According to TM, a neutral missing Au atom (VAu) in Pd2AuSe3 (P-3m1) (vs. pure elements, 36 atoms/cell) (remark: doubtful: it includes the strain energy of another functional's geometry) has an E_form of 0.43 eV.
At the DFT-PBEsol level, neutral Al on the Nb site (AlNb) (5-fold site) in ScAlNb2O8 (Cm) (36-atom simulation cell) shows a computed largest energy gap near the Fermi level of 2.901 eV and a computed HOMO-LUMO gap of 0.000 eV.
According to DFT (r2SCAN), the (010) Au4ZnGe surface (Fddd) (slab thickness = 6.7 Å) has a D(E) averaged from about 0.2 eV below to about 0.2 eV above E_F of 0.435 states/eV per atom.
According to hybrid DFT (HSE06), the (001) Sc3MnC3 surface (Cmcm) (slab thickness = 7.0 Å) has a computed E_gap of 0.00 eV.
At the PET-OMat-S (machine-learned potential) level, Ga on the Pb site (GaPb) (site 1 of 2) in MgPb4Se5 (C2/m) (1 of 12 replaced) shows a substitution energy of 0.69 eV.
According to r2SCAN+rVV10, P on the O site (PO) (next to 2 Pb) in potassium plumbate (Cmc21) (1 of 18 replaced) (remark: doubtful: it includes the strain energy of another functional's geometry) has a substitution energy of 4.32 eV.
According to DFT-PBEsol, Zr substituting for Hf in Hf4SiP (P4/mcc) (1 in 16) has a D(E) averaged from about 0.4 eV below to about 0.4 eV above E_F of 0.404 states/eV per atom.
According to DFT (LDA), a nanosheet of YHBrI (P-3m1) (2-layer) has a CBM depth below vacuum of 3.21 eV.